Simulation summary

HfO₂(001) (monoclinic, fluorinated, bridging F: 7.6 nm⁻²), F atom (bonded to Hf of the surface; F-surface Hf 2.01 Å) of reacted NF3 (split into NO (with O from the slab, with no bond to the surface) and 3 × F (on Hf)), coverage 0.95 per nm² | HSE06 ΔSCF on r2SCAN+rVV10 geometries (remark: its lab check passed, but had no case like this; one of several forms of this termination; the surface is metastable, as it has a lower form; other products may be lower) | F 1s binding energy (referenced to the vacuum level of the adsorbate-free surface, calibrated to one measured line): 689.70 eV